DFT results

Task: estimate the PBE0-D3(BJ) result for the gas-phase reaction GaCl2(iPr-amd) → GaCl2 + iPr-amd (iPr-amd: N,N'-diisopropylacetamidinato).
Answer: r_min(Ga–N), leaving ligand, reactant 1.960 Å, longest Ga–N distance to the leaving group in the reactant 1.963 Å, sum of Wiberg-Mayer bond orders to the leaving ligand 1.10, Bader charge of the leaving ligand in the reactant -0.46 e and electronic dissociation energy to frozen fragments 456 kJ mol⁻¹